| Compound | Space group | Functional | Remark | Computed band gap [eV] |
|---|---|---|---|---|
| Ca7Pm5Tl2Sn2N4 | P2/m | r²SCAN+rVV10 | 4f levels left out | 0.00 |
| K2LiIrH6 | P-3m1 | HSE06 | - | 4.63 |
| Nb7C2 | P-1, no. 2 | r2SCAN | - | 0.00 |
| LiCuMn3Se4 | P3m1, no. 156 | HSE06 | - | 1.98 |